[r2SCAN meta-GGA] Mg2Pd3Zn3 [Pmmm]: imaginary dielectric function ε_2 (interband only) at 3 eV = 8.4, imaginary dielectric function ε_2 (interband only) at 5 eV = 5.1
[r2SCAN+rVV10] Ag(O2)2F [C2/m]: effective hole mass along a direction tilted 12° from the normal to the a–b plane = 1.4 m_e, m_h* (12° from a) = 1.9 m_e, m*_h,b = 2.4 m_e
[r2SCAN meta-GGA] KBeAs [P-6m2]: atomic volume = 23 A^3/atom
[HSE06 hybrid DFT] NaBa2TcN4 [Pmmn]: computed minimum direct band gap = 2.32 eV, computed E_gap with SO coupling = 2.25 eV
[HSE06 hybrid DFT] TiCoP [P2_1/m]: computed band-gap energy = 0.0 eV
[r2SCAN meta-GGA] CrNiPt [Imm2]: magnitude of m_s(Cr) with SOC = 2.71 μ_B
[r2SCAN meta-GGA] Y6Ru5Pd [Immm]: occupation n_4d per Y atom = 2.0, occupied Y 4d band center relative to the Fermi level = -1.89 eV, occupation n_4d per Ru atom = 7.5, occupied Ru 4d band center relative to the Fermi level = -1.47 eV, occupation n_4d per Pd atom = 9.3, occupied Pd 4d band center relative to the Fermi level = -3.34 eV
[r2SCAN+rVV10] La3YAs4 [Cmmm]: maximum ρλ over the transport axes = 513 ×10⁻¹⁶ Ω m²